First-principles data

Q: What does HSE06 give for the (0 1 0) surface of monoclinic Cu2CdGeSSe3 (No. 8) (thickness t = 12.0 Å)?
A: The surface formation energy is 0.45 J/m^2.

Q: What does r2SCAN give for the neutral W vacancy (Vac_W) in tetragonal V-W compound V3W (No. 123) (32-atom supercell)?
A: The average outward movement of the atoms coordinating the defect site is -0.116 angstrom and the maximum host-atom displacement Δr_max is 0.117 angstrom.

Q: What does r2SCAN give for a neutral Co-on-B antisite in MnCo3B2 (Fmm2) (36-atom cell, from the pure elements) (remark: doubtful)?
A: The formation energy is 2.50 eV.

Task: estimate the HISS result for Si substituting for Mg in NiAs-type MgTe (P63/mmc) (6.25% Si).
Answer: calculated maximum gap around the Fermi energy 1.603 eV and calculated energy of the lowest unoccupied state relative to the highest occupied state 1.603 eV
Experiment gives undoped MgTe (phase not stated) a band gap of 3.6 eV.

Task: estimate the r2SCAN result for neutral antisite Al on the In sublattice (Al_In) (site 2 of 4) in orthorhombic indium aluminum antimonide In7AlSb8 (No. 38) (32-atom supercell).
Answer: average outward movement of the atoms coordinating the defect site -0.124 angstrom and maximum host-atom displacement Δr_max 0.131 angstrom

Q: What does WC give for orthorhombic HfGe2SiO8 (No. 71)?
A: The directionally averaged hole effective mass (harmonic mean) is 1.573 mₑ.

Q: What does HISS give for the (1 1 0) surface of tetragonal Pt-Pd-Zn compound Pt5PdZn4 (No. 123) (thickness t = 7.9 Å)?
A: The calculated electronic band gap is 0.00 eV.

Q: What does LDA give for hexagonal TiMo3C2N2 (No. 187)?
A: The N(E) within ~0.4 eV of EF is 0.526 states/eV per atom.